Calculated properties

## SnGa2Te (I-42d)
HSE06 results
calculated energy band gap: 0.58 eV

## Gd2S3-type yttrium oxide, point defect Cu_{Y}
the study of a defect (r2SCAN, against HSE06's band edges) results
defect formation enthalpy at mid-gap E_F under the growth conditions most favourable to the defect: 1.47 eV